Computed values

[our DFT code and PySCF (cRPA)] K2SiF6:Mn⁴⁺ at 8 GPa: ⁴T2 absorption = 2.489 eV, Stokes shift of ⁴T2 = 0.394 eV, emission energy = 1.385 eV
[embedded-cluster CASCI(3,5) on r2SCAN orbitals] Cs2LiScCl6:Cr³⁺ under a pressure of 8 GPa: ⁴T2 absorption = 1.575 eV, Stokes shift of ⁴T2 = 0.290 eV, emission energy = 1.286 eV